Simulation summary

Q: What does r2SCAN meta-GGA give for a substitutional Cd impurity at the Al site in hexagonal AlB2 in P6/mmm (1 in 8)?
A: The electronic DOS in a window of about ±0.4 eV centered on the Fermi energy is 0.132 states/eV per atom.

Task: estimate the MACE-MPA-0+D3(BJ) (machine-learned potential) result for the (001) facet of TiO2-B (18.8 Å film).
Answer: surface energy σ 0.65 J m⁻²
When TiO2 (rutile, P42/mnm) is measured, the mean surface energy is 2.2 J/m² (surface enthalpy).